Na2Zn2O3 [P43212]
functional: r²SCAN
calculated widest gap near the Fermi level: 1.815 eV
calculated gap between filled and empty levels: 1.815 eV

GaAlPSb [P3m1], (11-20) face, 4.1 Å film
functional: HSE06+D3(BJ)
electron affinity: 3.6 eV

BiSb3Se3Te3 [Cm], V_Sb⁰ (site 1 of 3), 30-atom cell, from the pure elements
functional: LDA
remark: doubtful: it includes the strain energy of another functional's geometry
formation energy: 2.1 eV

AlGa2P3O12 [C2]
functional: GGA-PBE
mean distance from Ga to its 4 nearest neighbours: 1.843 Å
mean distance from Al to its 4 nearest neighbours: 1.754 Å

Hf6C5 [C2/m], H_i⁰, 33-atom cell
functional: LDA
density of states within about 0.4 eV of the Fermi level: 0.242 states/eV per atom

Bi3SbTe6 [Cm], ultrathin sheet, 1 layer
functional: HSE
calculated band gap: 1.4 eV

Re2N [P63/mmc]
functional: r²SCAN
density of states within about 0.4 eV of the Fermi level: 0.366 states/eV per atom

MgCdZn2S4 [Cm], (010) face, 3.9 Å film
functional: HSE
calculated smallest direct gap: 4.074 eV